{"compound": "V10Mn", "space_group": "C2/m", "method": "r²SCAN", "Mn-site Vzz [×10²¹ V/m²]": -0.70, "(Vxx − Vyy)/Vzz at the Mn site": 0.62, "Mn quadrupolar coupling magnitude [MHz]": 5.61, "highest nuclear quadrupole resonance frequency of manganese [MHz]": 1.58}